GGA-PBEsol gives SnGe2S6 (Fdd2) a calculated density of 2.929 g cm⁻³, an average nearest-neighbour interatomic distance of 2.245 Å, a lattice parameter a of 10.93 Å, a unit-cell parameter b of 23.58 Å, a lattice parameter c of 8.033 Å and an avg. NN distance at the Sn site (4 neighbors) of 2.429 Å.
r²SCAN gives trigonal Al₃PBi₂ (P3m1, no. 156) a calculated density of 5.251 g cm⁻³, an average nearest-neighbour interatomic distance of 2.569 Å, a lattice parameter a of 4.272 Å, a lattice parameter c of 21.20 Å and an avg. NN distance at the Bi site (4 neighbors) of 2.696 Å.
r²SCAN predicts that cubic CaNaAs (F4̄3m, no. 216) has a calculated density of 2.764 g cm⁻³, an average nearest-neighbour interatomic distance of 2.997 Å, a lattice parameter a of 6.922 Å and an avg. NN distance at the As site (8 neighbors) of 2.997 Å.
GGA-PBEsol predicts that tetragonal Al₄FeNi₃ (P4/mmm, no. 123) has a calculated density of 6.057 g cm⁻³, an average nearest-neighbour interatomic distance of 2.464 Å, a lattice parameter a of 2.854 Å, a lattice parameter c of 11.44 Å and an avg. NN distance at the Ni site (14 neighbors) of 2.644 Å.